chd adsorbed on Ir(111) precovered with 6.8 Cl per nm², 1.03 nm² cell, chd: 1,3-cyclohexadiene
functional: RPBE//rev-vdW-DF2
remark: the same calculation in rev-vdW-DF2 missed its lab check on clean surfaces
adsorption energy (negative if bound): 1.06 eV
change in adsorption energy from the clean surface (positive if weaker): 1.87 eV

BF3 adsorbed on Rh(100)
functional: r2SCAN+rVV10//rev-vdW-DF2
remark: the same calculation in rev-vdW-DF2 missed its lab check
adsorption energy (negative if bound): -0.32 eV
formation energy (against HF(g), BH3(g) and H2(g)): -4.62 eV

WCl$_{5}$ adsorbed on θ-TaN(0001) terminated by a complete layer of NH at the sites of the next N, coverage 1.12 per nm², intact
functional: r2SCAN+rVV10
remark: not checked against measurements; the program warned about an electronic state; an idealized termination
adsorption energy (negative if bound): -1.49 eV

AlCl₃ adsorbed on the Al/Cu-terminated (001) surface of η2-CuAl, indexed with b < c < a
functional: r2SCAN+rVV10//rev-vdW-DF2
remark: the same calculation in rev-vdW-DF2 missed its lab check
adsorption energy (negative if bound): -2.38 eV
formation energy (against Al(s), HCl(g) and H2(g)): -5.50 eV